Computed values

* Ba3SrNb2O9 (space group P-3m1), Au substituting for Nb, 1 in 4: DFT-LDA (remark: doubtful: it includes the strain energy of another functional's geometry) substitution energy 9.98 eV
* GaAu2Zr (space group Fm-3m, no. 225), (110) face, 9.3-Å-thick slab: r2SCAN+rVV10+SOC work function 4.78 eV